| Crystal | Space group | Theory | Result |
|---|---|---|---|
| Mg2ZnP2 | P3m1, No. 156 | HSE | calculated direct band gap 2.21 eV |
| manganese(II) metaphosphate | C2/c, No. 15 | r2SCAN+U | calculated direct band gap 4.69 eV |
| HgCdS2 | P3m1, No. 156 | HSE | calculated direct band gap 1.14 eV; calculated SOC-corrected band gap 1.13 eV; volumetric mass density 6.08 g/cm3; energy above the convex hull of competing phases 2 meV/atom |
| Cs2MgH4 | Pnma, No. 62 | HSE | calculated direct band gap 4.89 eV |
| zinc-blende GeSi | F-43m | HSE | calculated direct band gap 2.62 eV |
| orthorhombic calcium hafnate | Pnma, No. 62 | HSE | calculated direct band gap 6.15 eV |
| Ag2HgGeTe4 | I-4, No. 82 | HSE | calculated direct band gap 0.55 eV; calculated SOC-corrected band gap 0.28 eV |
| La3ScO6 | R-3, No. 148 | HSE | calculated direct band gap 5.64 eV; calculated SOC-corrected band gap 5.62 eV |